DFT results

[DD-PBE0 on HSE06 geometries] InGaZnO4 in P2/m, Hf_In–O_i center, Ga and Zn ordered in rows, charge 0, spin 1/2, on the In site with 6 O at a mean 2.19 Å, about Cs symmetry, nucleus: In with 6 O at 2.08 to 2.31 Å, 2.08 Å from the atom with the most spin, mean of 2 alike (remark: this charge is never the stable one): NQCC of ¹¹⁵In = 242 MHz, Voronoi atomic spin population ρ = -0.004 electrons
[HSE06] bixbyite In2O3 in Ia-3, Ti_In–O_i center, charge 0, spin 1/2, on the In site with 6 O at a mean 2.19 Å, about C1 symmetry, nucleus: In with 6 O at 2.12 to 2.27 Å, 2.64 Å from the atom with the most spin (remark: this charge is never the stable one; the sign means little, as η is near 1): NQCC of ¹¹⁵In = 157 MHz, η_EFG = 0.98